Simulation summary

Hf4W3 in #44
functional: PBE
formation enthalpy: 0.3 eV per atom

YGaN2 in #166
functional: PBEsol
remark: doubtful: it includes the strain energy of another functional's geometry
formation enthalpy: -0.9 eV per atom

In3PAsSb in #8
functional: MACE-MPA-0 (machine-learned potential)
formation enthalpy: -0.2 eV per atom

ZrTi2VSi4 in #47
functional: PET-OMat-S (machine-learned potential)
formation enthalpy: -0.4 eV per atom

Ta2Ru2CN3 in #12
functional: PBEsol
formation enthalpy: -0.2 eV per atom

In2Ga2P3As in #25
functional: PET-MAD-S 1.6 (machine-learned potential)
formation enthalpy: -0.4 eV per atom

Zr2V3Au3 in P63/mcm
functional: PBE
formation enthalpy: 0.1 eV per atom

ordered HgSe0.75Te0.25 in #25
functional: PET-MAD-S 1.6 (machine-learned potential)
formation enthalpy: -0.2 eV per atom

TiWN in #8
functional: PBEsol
formation enthalpy: -1.0 eV per atom

AlN in P-6m2
functional: LDA
formation enthalpy: -1.2 eV per atom
measured: AlN (hexagonal, P63mc): formation enthalpy = -318 kJ/mol (298 K)

CdZnSn2O6 in #146, R3 ordered phase, 77% dissimilar pairs
functional: PBE
formation enthalpy: -1.4 eV per atom

Ag2CuBi in #25
functional: r2SCAN
remark: doubtful: it includes the strain energy of another functional's geometry
formation enthalpy: 0.2 eV per atom